rhombohedral Ba3Lu4O9 in R3, #146, (11-26) surface plane by DFT (r2SCAN) → surface energy 1.17 J/m2
orthorhombic LiSbSr in Pnma, #62, (100) surface plane by DFT (r2SCAN) → surface energy 0.72 J/m2
Pd9ZnSb2 in P4/mmm, (111) surface by DFT (PBEsol) → surface energy 1.57 J/m2
YNi2 in Fd-3m, (100) surface, no spin by DFT (r2SCAN) → surface energy 1.57 J/m2
monoclinic HfNTi3 in C2/m, #12, (20-3) surface plane by DFT (r2SCAN) → surface energy 2.35 J/m2
clinopyroxene CaGe2O6Zn, (11-1) surface plane by DFT (r2SCAN) → surface energy 0.99 J/m2
hexagonal BCePt4 in P6/mmm, #191, (10-11) surface plane by DFT (r2SCAN) → surface energy 1.51 J/m2
monoclinic AgLa3Sn3 in C2/m, #12, (001) surface plane by DFT (r2SCAN) → surface energy 0.81 J/m2
orthorhombic CaGaHoO4 in Pnma, #62, (010) surface plane by DFT (r2SCAN) → surface energy 1.34 J/m2
hexagonal GaN3Zr4 in P63/mmc, #194, (10-10) surface plane by DFT (r2SCAN) → surface energy 1.74 J/m2
LiGaO2 in Pna21, (110) surface by DFT (r2SCAN) (remark: may be polar) → surface energy 1.57 J/m2
orthorhombic Au3CsGa2 in Pnma, #62, (101) surface plane by DFT (r2SCAN) → surface energy 0.50 J/m2
cubic NbTc2Ti in Fm-3m, #225, (331) surface plane by r²SCAN+rVV10 → surface energy 3.40 J/m2
alumotantite (AlO4Ta), (001) surface plane by DFT (r2SCAN) → surface energy 1.34 J/m2
orthorhombic FeNZr3 in Cmcm, #63, (011) surface plane by DFT (r2SCAN) → surface energy 1.90 J/m2
tetragonal Fe5Zn4 in I4/mmm, #139, (210) surface plane by DFT (r2SCAN) → surface energy 1.74 J/m2
hexagonal Al3Hf2Ta2 in P6/mmm, #191, (10-10) surface plane by DFT (r2SCAN) → surface energy 2.24 J/m2
tetragonal Co4Pd3 in I4/mmm, #139, (105) surface plane by DFT (r2SCAN) → surface energy 1.87 J/m2
orthorhombic GeSc in Cmcm, #63, (111) surface plane by DFT (r2SCAN) → surface energy 1.07 J/m2
monoclinic Fe8Ga7NiO48Te8 in C2, #5, (001) surface plane by DFT (r2SCAN) (remark: may be polar) → surface energy 1.87 J/m2
orthorhombic BaRhSn4 in Cmcm, #63, (130) surface plane by RPBE → surface energy 0.38 J/m2
CdZrF6 in R-3, (10-11) surface by r²SCAN+rVV10 → surface energy 0.56 J/m2
AgInTeSe in Cc, (010) surface by r²SCAN+rVV10 → surface energy 0.40 J/m2
hexagonal Pd2Pt3Sr in P6/mmm, #191, (21-31) surface plane by DFT (r2SCAN) → surface energy 1.61 J/m2